Simulation summary

According to a hydrogen-like model (on r2SCAN+rVV10's band mass), the Zn$_{\mathrm{i}}$ defect in BeHg$_4$Se$_5$ (I-4) (remark: a hydrogen-like estimate) has a defect donor level below the conduction band edge of 0.00 eV and a trap depth of the deepest defect level, relative to the nearest band edge of 0.01 eV. At the a hydrogen-like model (on r2SCAN's band mass) level, the Na$_{\mathrm{i}}$ defect in N$_6$Ta$_3$Y (P2$_1$/m) (remark: a hydrogen-like estimate) shows a defect donor level below the conduction band edge of 0.00 eV and a trap depth of the deepest defect level, relative to the nearest band edge of 0.00 eV. At the r2SCAN+rVV10, against HSE06's band edges level, the Co$_{\mathrm{i}}$ defect in BaBi$_2$O$_4$ (C2/m) shows a defect donor level below the conduction band edge of 0.98 eV, an acceptor level position above E$_v$ of 3.40 eV and a trap depth of the deepest defect level, relative to the nearest band edge of 1.07 eV. According to a hydrogen-like model (on r2SCAN's band mass), the Cu$_{\mathrm{i}}$ defect in chalcopyrite cadmium germanium diarsenide (remark: a hydrogen-like estimate) has a defect donor level below the conduction band edge of 0.00 eV and a trap depth of the deepest defect level, relative to the nearest band edge of 0.00 eV. At the r2SCAN, against HSE06's band edges level, Al on Sn's site in Bi12SnO20 (I23) shows a defect donor level below the conduction band edge of 3.01 eV, an acceptor level position above E$_v$ of 0.51 eV, a trap depth of the deepest defect level, relative to the nearest band edge of 0.51 eV, a defect PL peak position of 2.36 eV and a classical capture barrier height in the configuration coordinate diagram of 2.03 eV. According to r2SCAN, against HSE06's band edges, the Ni$_{\mathrm{Si}}$ defect in Cu$_2$SSiTe$_3$Zn (Cm) has a defect donor level below the conduction band edge of 1.05 eV, an acceptor level position above E$_v$ of 0.46 eV, a trap depth of the deepest defect level, relative to the nearest band edge of 0.46 eV, a defect PL peak position of 0.59 eV and a classical capture barrier height in the configuration coordinate diagram of 1.70 eV. According to r2SCAN, against HSE06's band edges, the Br$_{\mathrm{i}}$ defect in LaO$_6$Y$_3$ (Ia-3) has a defect donor level below the conduction band edge of 3.55 eV, an acceptor level position above E$_v$ of 1.92 eV and a trap depth of the deepest defect level, relative to the nearest band edge of 1.92 eV. At the r2SCAN, against HSE06's band edges level, the Mg$_{\mathrm{Bi}}$ defect in Bi$_{14}$O$_{24}$S (Cm) shows a defect donor level below the conduction band edge of 2.94 eV, an acceptor level position above E$_v$ of 1.00 eV and a trap depth of the deepest defect level, relative to the nearest band edge of 1.00 eV.